Calculated properties

TM predicts that Cs2IrF6 (cesium hexafluoroiridate(IV)) in Fm-3m, cubic (+1% biaxial strain in the (111) plane) has a net magnetic moment μ of 0.11 μB/atom.
GGA-PBEsol gives CoPt2Fe in P4/mmm, tetragonal a net magnetic moment μ of 1.36 μB/atom.
rMS-RPBEl gives ScMnNi4 in F-43m, cubic a net magnetic moment μ of 0.91 μB/atom.
mTASK predicts that LuPt2Ni in P4/mmm, tetragonal has a net magnetic moment μ of 0.13 μB/atom.
optB86b-vdW gives FeI3 (iron(III) iodide) in C2/m, monoclinic a net magnetic moment μ of 1.14 μB/atom.
r²SCAN predicts that VAg5 in P2/m, monoclinic (at 1.5 GPa) has a net magnetic moment μ of 0.00 μB/atom.
TPSS predicts that Ba3IrO6 in Fm-3m, cubic has a net magnetic moment μ of 0.30 μB/atom.
HSE predicts that ZrCoCu4 in F-43m has a net magnetic moment μ of 0.26 μB/atom.
DFT-LDA predicts that CaV2In4 in I4/mmm, tetragonal (remark: not the ground state) has a net magnetic moment μ of 0.04 μB/atom.
AM05 predicts that CaLa2MnO6 in R-3, rhombohedral has a net magnetic moment μ of 0.30 μB/atom.
PBEsol+U gives BaGdO6I in P312 a net magnetic moment μ of 0.78 μB/atom.
HLE16 gives KMnVF6 in P312, trigonal (-1% biaxial strain in the (0001) plane) a net magnetic moment μ of 0.78 μB/atom.
r²SCAN predicts that Co4SiGe in Pmc2_1, orthorhombic (on the lattice of Ru4SiGe) has a net magnetic moment μ of 0.90 μB/atom.
DFT-LDA gives Fe2Pt3Pd7 in C2/m, monoclinic (+5.4% shear strain between [010] and [100]) a net magnetic moment μ of 0.73 μB/atom.
r²SCAN gives Ni2Co7 in Immm, orthorhombic (+2% biaxial strain in the (100) plane) a net magnetic moment μ of 1.61 μB/atom.
r²SCAN gives CoRu5Sn6 in C2/m, monoclinic a net magnetic moment μ of 0.39 μB/atom.